Computed values

We ran HSE06 hybrid DFT on a (100) slab of LaIrRhSb2 [No. 129] (film thickness 4.6 Å) (remark: doubtful: it includes the strain energy of another functional's geometry) and found that its surface energy is 0.8 J/m².

When a (10-10) slab of Hf6CuTe2 [No. 189] (film thickness 19.5 Å) is calculated with HSE06 hybrid DFT (remark: doubtful: it includes the strain energy of another functional's geometry), the surface energy is 1.4 J/m².

When a (100) slab of BaNiZnAs2 [No. 119] (film thickness 6.1 Å) is calculated with vdW-DF3-opt1 (remark: doubtful: it includes the strain energy of another functional's geometry), the surface energy is 0.9 J/m².

When the (110) surface of NiAu2Zn [P4mm] (6.0 Å film) is calculated with r2SCAN meta-GGA, the surface energy is 1.2 J/m².

When a (010) slab of CuBSSe [No. 9] (film thickness 7.2 Å) is calculated with r2SCAN+SOC (remark: doubtful: it includes the strain energy of another functional's geometry), the surface energy is 0.4 J/m².

When a (100) slab of SrMg2PtGe [No. 107] (film thickness 6.6 Å) is calculated with r2SCAN+SOC (remark: doubtful: it includes the strain energy of another functional's geometry), the surface energy is 1.1 J/m².

We ran GGA-PBEsol on the (11-20) surface of Pd2NiGe4 [R-3m] (9.6 Å film) and found that its surface energy is 1.1 J/m².

We ran GGA-PBEsol on a (11-20) slab of CoPdSi4 [No. 166] (film thickness 7.7 Å) and found that its surface energy is 1.5 J/m².

We ran HSE06 hybrid DFT on a (10-10) slab of ScZr2N3 [No. 164] (film thickness 5.5 Å) (remark: doubtful: it includes the strain energy of another functional's geometry) and found that its surface energy is 3.1 J/m².

When a (110) slab of Ta4NbW [No. 123] (film thickness 6.9 Å) is calculated with PET-OMat-S (machine-learned potential), the surface energy is 2.4 J/m².

When a (010) slab of MgZn2SSe2 [No. 44] (film thickness 10.0 Å) is calculated with r2SCAN meta-GGA, the surface energy is 0.5 J/m².

We ran r2SCAN meta-GGA on a (11-20) slab of MgBeZnTe3 [No. 156] (film thickness 8.5 Å) and found that its surface energy is 0.3 J/m².